Computed values

Ag1 La1 Mg11 (space group C2/m)
functional: DFT (r2SCAN)
CIELAB lightness L*: 89
CIELAB red-green coordinate a*: 3
b* (CIELAB color): 1
CIELAB chroma: 3

LaScB12 (space group P4/mmm)
functional: DFT (r2SCAN)
CIELAB lightness L*: 56
CIELAB red-green coordinate a*: -9
b* (CIELAB color): -14
CIELAB chroma: 17

Bi1 Sn1 (space group I-4m2)
functional: r2SCAN+rVV10
CIELAB lightness L*: 94
CIELAB red-green coordinate a*: 0.00
b* (CIELAB color): 1
CIELAB chroma: 1

Ag1 Au3 Ba2 Bi4 (space group P-4m2)
functional: r2SCAN+rVV10
CIELAB lightness L*: 75
CIELAB red-green coordinate a*: 0.00
b* (CIELAB color): 1
CIELAB chroma: 1